First-principles data

a-InGaZnO4 obtained at a quenching rate of 3 K ps⁻¹, Zn atom (bonded to 4 O; 3.98 Å from the defect) at interstitial H (charge -1; as a hydroxyl; nearest metals Ga at 2.4 Å, Ga at 2.5 Å, Zn at 2.5 Å, Ga at 2.8 Å and In at 2.8 Å) by HSE06 on r2SCAN geometries (remark: such values missed their lab check; a learned potential made the glass; the structure isn't a minimum in HSE06; metals trap two of the electrons, and in HSE06 such forms are almost never as stable as charge +1; includes a lasting rearrangement of the glass) → quadrupole coupling C_Q of ⁶⁷Zn -28.1 MHz